Calculated properties

Ce2CuAgO2S2 [No. 11], 2:2 superlattice / r²SCAN / density of states within about 0.4 eV of the Fermi level: 0.745 states/eV per atom / spin polarisation near the Fermi level: 81.71 % / largest spin moment on one atom: 0.828 μB